Within PET-MAD-S 1.6 (machine-learned potential), Rb2AgRhH6 in P-3m1 (remark: without LO-TO splitting) is found to have an ω_max(Γ) of 1917 1/cm.

Within vdW-DF-cx, Li2ZnGeS4 in I-42m is found to have a lowest q = 0 optical phonon frequency ν_opt (minus sign if imaginary) of 94.15 1/cm.